With DFT (r2SCAN), we obtain for Ca on Y's site next to N on O's site in cubic Y2O3 (space group Ia-3) (charge +3, C1 symmetry) an interatomic distance d_N–O from the defect N, averaged over 2 adjacent O atoms of 1.372 Å and a net spin magnetic moment of 1 μ_B.
With HSE06 at r²SCAN's lattice, we obtain for aluminum at the zirconium position paired with nitrogen at the oxygen position in monoclinic zirconium oxide (space group P2₁/c) (q = +2, 3-coordinate O site, point group C1) an interatomic distance d_N–O from the defect N, averaged over 2 adjacent O atoms of 1.418 Å and an interatomic distance d_Al–O from the defect Al, averaged over 3 adjacent O atoms of 1.867 Å.